Simulation summary

15R-ZnS was studied in GGA-PBEsol, where its hole conductivity effective mass (directional harmonic mean) equals 0.388 m₀. In the lab, ZnS (phase not stated) shows a hole mass of 0.57 m_e (average weighted mass).
B5NPAs3 (Imm2, #44) was studied in mBJ, where its hole conductivity effective mass (directional harmonic mean) equals 0.319 m₀.
Within r²SCAN, Ba4Zn2N2AsP (Pm) is found to have a hole conductivity effective mass (directional harmonic mean) of 0.340 m₀.
LiHTe (Pmc21) (+2.25% biaxial strain in the (100) plane, other dimensions held) was studied in LAK, where its hole conductivity effective mass (directional harmonic mean) equals 0.645 m₀.
Within BLYP, AlAsO4 (Cmcm, #63) (remark: doubtful) is found to have a hole conductivity effective mass (directional harmonic mean) of 2.970 m₀.
C6H3I3 (P212121) was studied in rev-vdW-DF2, where its hole conductivity effective mass (directional harmonic mean) equals 1.633 m₀.
Within GGA-PBEsol, the barium aluminum zirconium oxide BaAl2ZrO6 (R32, #155) is found to have a hole conductivity effective mass (directional harmonic mean) of 1.028 m₀.
Within rVV10, CoC4N2H4Br2 (Cmmm, #65) (remark: doubtful: the gap is so narrow that the bands may be inverted) is found to have a hole conductivity effective mass (directional harmonic mean) of 1.136 m₀.
Within r2SCAN+D3(BJ), C9H7P3 (P-1) (+1% biaxial strain in the (001) plane) is found to have a hole conductivity effective mass (directional harmonic mean) of 2.035 m₀, an elastic strain energy of 0.107 meV atom⁻¹ and a mean in-plane stress (negative in compression) of 0.150 GPa.
Within r²SCAN, the barium strontium zinc hydride Ba3SrZn3H14 (P31m, #157) is found to have a hole conductivity effective mass (directional harmonic mean) of 0.619 m₀.
Within LDA, Zn3SSe2 (P3m1, #156) is found to have a hole conductivity effective mass (directional harmonic mean) of 0.319 m₀.
the strontium lead chloride SrPbCl6 (R-3m, #166) was studied in mTASK (remark: doubtful), where its hole conductivity effective mass (directional harmonic mean) equals 0.847 m₀.
Within HSE06+D3, C6H4F4Br2N2 (P-1, #2) (remark: doubtful) is found to have a hole conductivity effective mass (directional harmonic mean) of 2.109 m₀.
the gold aluminum selenide AuAlSe2 (R-3m, #166) was studied in vdW-DF2 (remark: doubtful), where its hole conductivity effective mass (directional harmonic mean) equals 0.585 m₀.
C18H12Br4 (P-1, #2) (-1.2% (001) biaxial strain) was studied in rVV10 (remark: doubtful), where its hole conductivity effective mass (directional harmonic mean) equals 0.461 m₀.
Within r²SCAN, the lithium actinium antimonide Li3AcSb2 (P-3m1, #164) is found to have a hole conductivity effective mass (directional harmonic mean) of 0.317 m₀.
K2TaNbO6 (Imm2) was studied in mBEEF (remark: doubtful), where its hole conductivity effective mass (directional harmonic mean) equals 1.568 m₀.
Within r²SCAN, MgGa2Se2S2 (C2) (on the lattice of MgAl2Se2S2) (remark: doubtful) is found to have a hole conductivity effective mass (directional harmonic mean) of 0.862 m₀.
Within HSE06, BaSrScSbO6 (R3) (on the lattice of BaSrScBiO6) (remark: doubtful) is found to have a hole conductivity effective mass (directional harmonic mean) of 1.383 m₀.
Within r2SCAN+D3(BJ), Si6H12N3OP (R3m, #160) (remark: doubtful) is found to have a hole conductivity effective mass (directional harmonic mean) of 7.538 m₀.
SnZnSeTe (P63mc) was studied in GLLB-SC, where its hole conductivity effective mass (directional harmonic mean) equals 0.249 m₀.
Within LDA, ordered GeS0.4Se0.2Te0.4 (I4mm, #107) (remark: doubtful: the gap is so narrow that the bands may be inverted) is found to have a hole conductivity effective mass (directional harmonic mean) of 0.137 m₀.
Within PBEsol+D3(BJ), beta-acetonitrile (C2H3N) (P = 2 GPa) is found to have a hole conductivity effective mass (directional harmonic mean) of 1.289 m₀.
Ag2VPO6 (C2/m, #12) (+1% (100) biaxial strain) was studied in r²SCAN (remark: doubtful), where its hole conductivity effective mass (directional harmonic mean) equals 4.081 m₀.
Within LDA, the scandium gallium aluminum nitride ScGaAlN3 (P3m1, #156) is found to have a hole conductivity effective mass (directional harmonic mean) of 0.689 m₀.
Within GGA-PBEsol, ordered Ga0.2Al0.8P (I-4m2, #119) (using the GaAl4As5 cell parameters) is found to have a hole conductivity effective mass (directional harmonic mean) of 0.275 m₀, a VRH shear modulus G of 43.88 GPa, a Young's modulus (Voigt–Reuss–Hill average) of 102.2 GPa, an elastic constant C11 of 115.3 GPa and an elastic constant C12 of 8.49 GPa.
Within vdW-DF-cx, Ca6SO2I6 (P-31m, #162) is found to have a hole conductivity effective mass (directional harmonic mean) of 0.549 m₀, a VRH shear modulus G of 15.82 GPa, a Young's modulus (Voigt–Reuss–Hill average) of 40.26 GPa, an elastic constant C11 of 66.42 GPa and an elastic constant C12 of 27.56 GPa.
Within r²SCAN, Bi2YS4Cl (C2/m) (on the lattice of Bi2InS4Cl) is found to have a hole conductivity effective mass (directional harmonic mean) of 0.787 m₀, a VRH shear modulus G of 17.33 GPa, a Young's modulus (Voigt–Reuss–Hill average) of 43.75 GPa, a Poisson's ratio ν_H in the Hill approximation of 0.262 and an isotropic aggregate V_P of 3.055 km s⁻¹.
SnBrCl (Cmmm, #65) was studied in rev-vdW-DF2, where its hole conductivity effective mass (directional harmonic mean) equals 0.788 m₀.
PbZnTe2 (P3m1) was studied in r²SCAN, where its hole conductivity effective mass (directional harmonic mean) equals 0.467 m₀.
Within WC, La2AlLuO6 (Pm) (+2% uniaxial strain along [001]) (remark: doubtful) is found to have a hole conductivity effective mass (directional harmonic mean) of 2.886 m₀.
Within TM, PtS2O8 (C2/m, #12) (remark: doubtful) is found to have a hole conductivity effective mass (directional harmonic mean) of 4.237 m₀.